{"formula": "Ti3NbIn2N2", "sg": "P3m1", "xc": "r2SCAN+DMFT at 600 K with no U on the anions, paramagnetic, from the conductivity under 0.5 eV", "plasma energy of the conductivity under 0.5 eV by DMFT [eV]": 4.09}